Simulation summary

When LaAu4Si2 (space group Cmmm) is calculated with r2SCAN meta-GGA, the atomic volume is 19.1 A^3/atom. We ran r2SCAN meta-GGA on Ti2Be17 (space group R-3m) and found that its atomic volume is 8.8 A^3/atom.